At the DFT-PBE level, the hexagonal hafnium zirconium nitride HfZrN2 (11-20) surface in P-6m2 (slab thickness = 7.9 Å) shows a work function φ of 3.86 eV.
At the DFT (LDA) level, a neutral native Ge interstitial in rhombohedral Ge in R-3m ((111)-oriented, in-plane biaxial strain of +2%, supercell size 32 atoms) shows a calculated energy separation between the highest filled and lowest empty states of 0.000 eV.